According to ωB97X-D3(BJ), gaseous CBr2 (name: dibromomethylene) has a center–ligand internuclear distance R(C–Br) of 1.867 Å and a Br–C–Br interatomic angle of 110 °.

According to rev-vdW-DF2, the band of the O-H stretch of hydrogen-bonded OH bonded to Si (the lower in wavenumber of 2 such; one mode per cell) at the reacting site after the step O-H* + Mo(NtBu)2(NMe2)2 → O-Mo(NtBu)2(NMe2)* + HNMe2 on α-cristobalite SiO2(101) slab bearing 4.9 single silanols (≡Si-OH) per square nanometer of surface (computational cell 1.6 nm² in area) (remark: such values missed their lab check in r2SCAN+rVV10; the product may have lower forms) has a harmonic wavenumber of 2928 cm^-1.